Simulation summary

| compound | space group | case | method | remark | surface energy σ [J m⁻²] |
|---|---|---|---|---|---|
| intermetallic Co₄AgAl₅(110) slab | P4/mmm, #123 | 8.0 Å thick film | SG4 | doubtful: it includes the strain energy of another functional's geometry | 2.2 |
| TaPd2 | Immm | (100) surface, 5.7 Å film | PET-MAD-S 1.6 (machine-learned potential) | - | 2.4 |
| intermetallic Ba₆Sr₈Ni(0001) slab | R-3, #148 | 13.9 Å thick film | BEEF-vdW | doubtful: it includes the strain energy of another functional's geometry | 0.3 |
| In₂AlNP₂(010) slab | Imm2, #44 | 9.8 Å thick film | HSE | - | 0.8 |
| cesium hexafluoroaurate(11-20) slab | R-3m, #166 | 8.1 Å thick film | HSE12 | doubtful: it includes the strain energy of another functional's geometry | 0.1 |
| BaMnIrAs₂ (barium manganese iridium arsenide) | I-4m2, #119 | (100) surface plane, 7.9 Å thick film | HSE | not the ground state; doubtful: it includes the strain energy of another functional's geometry | 0.6 |
| RuSbAs(010) slab | P2₁/c, #14 | 6.4 Å thick film | MACE-MPA-0 (machine-learned potential) | - | 1.0 |
| intermetallic V₈Mo₄Cr(110) slab | C2/m, #12 | 7.6 Å thick film | WC | doubtful: it includes the strain energy of another functional's geometry | 3.4 |
| K₂HOBr(010) slab | P2₁/m, #11 | 6.3 Å thick film | r²SCAN | - | 0.3 |
| intermetallic Au₃Al₂(0001) slab | R-3m, #166 | 10.3 Å thick film | HISS | doubtful: it includes the strain energy of another functional's geometry | 0.9 |
| intermetallic Fe₄Pd₄Ni(001) slab | I4/mmm, #139 | 7.2 Å thick film | SOGGA | doubtful: it includes the strain energy of another functional's geometry | 2.3 |
| intermetallic Nb₅Mn₄Ru(110) slab | P4/mmm, #123 | 8.6 Å thick film | vdW-DF3-opt1 | doubtful: it includes the strain energy of another functional's geometry | 2.7 |